First-principles data

Calculations on r-boron nitride (at 6 GPa) with BEEF-vdW yield an electron effective mass of 0.49 m_e.
With r2SCAN meta-GGA, we obtain for Cd$_3$MgZn$_2$Se$_5$Te (#8) an electron effective mass of 0.12 m_e.
With HSE06+D3, we obtain for C$_2$CdN$_2$ (#136) an electron effective mass of 0.87 m_e.
With GLLB-SC, we obtain for rhombohedral Sr₂AsBr (#166) (on the lattice of Sr2AsCl) an electron effective mass of 0.46 m_e.